Calculated properties

Formula	Space group	Case	Theory	Result
trigonal Sn2SSe2Te	P3m1	-	rev-vdW-DF2	near-Fermi-level density of states (DOS, window half-width ≈ 0.2 eV) 0.269 states/eV per atom
hexagonal YHBr2	P63/mmc	(0001)-plane biaxial strain: -1.2%	PET-MAD-S 1.6+D3(BJ) (machine-learned potential)	mean atomic volume 21.6 A^3/atom
tetragonal Sr2CuO2F2	I4/mmm	-	r2SCAN	lowest zone-centre optic mode frequency (negative when imaginary) 41.54 cm^-1
tetragonal MgCd4S5	I-4	-	PBEsol	mean atomic volume 24.2 A^3/atom
trigonal NbWGeC3	P3m1	-	BEEF-vdW	formation energy per atom 0.42 eV/atom
trigonal GePb5C2	P3m1	-	MACE-MPA-0 (machine-learned potential)	formation energy per atom 0.77 eV/atom
LaBiTiAlO6	R3	-	MACE-MPA-0 (machine-learned potential)	mean atomic volume 12.0 A^3/atom
monoclinic CsNa2SbSeS3	Cm	-	r2SCAN	low-frequency dielectric constant 6.9
tetragonal RhAg2Zn4	I4/mmm	-	LDA	near-Fermi-level density of states (DOS, window half-width ≈ 0.2 eV) 0.327 states/eV per atom
tetragonal Mg4Cl3FAt4	I-42m	-	rVV10	hole conductivity effective mass (directional harmonic mean) 1.079 m_e
trirutile-type MgBi2O6	-	+3% uniaxial deformation along [001], cell otherwise fixed	r2SCAN	mean nearest-neighbour distance 2.102 Å; minimum distance from Mg to its nearest neighbors 2.086 Å; largest Mg–ligand distance in the first coordination shell 2.133 Å
MgY2B6	P6/mmm	-	PET-MAD-S 1.6 (machine-learned potential)	mean atomic volume 11.4 A^3/atom